Calculated properties

r2SCAN meta-GGA run on vanadium silicide VSi₂ (space group P6₂22, #180), point defect Heᵢ, another low-energy site, He coordinated by 2 V and 2 Si, 1.50 Å from the closest ideal Si lattice site (remark: not checked against measurements) finished: relative energy E_rel with respect to the site most favoured by r2SCAN (He with 1 V and 2 Si neighbours, no zero-point correction) = 0.06 eV